| formula | case | method | remark | Fermi level above the 4H-SiC VBM at which charge states +2 and +1 have equal formation energy [eV] |
|---|---|---|---|---|
| interstitial O near the SiO2/4H-SiC interfaces on both polar faces | 7.2 Å inside 4H-SiC at interface 1 with SiO2 (Si face, (0001)), bonds to 1 C plus 2 Si in the +2 charge state and to 4 Si in the -2 charge state | HISS | one site in one model; one charge is only metastable; its depth differs with its charge; the same calculation in HSE06 missed its lab check | -0.13 |